{"compound": "ZrHg2In", "space_group": "P4/mmm", "method": "r²SCAN", "modulus of the indium nuclear quadrupole coupling e²Qq/h [MHz]": 340, "highest-frequency In NQR line [MHz]": 56.7}
{"compound": "Sc2Au2Sn", "space_group": "P4/mbm", "method": "r²SCAN", "bulk modulus B_0 [GPa]": 105}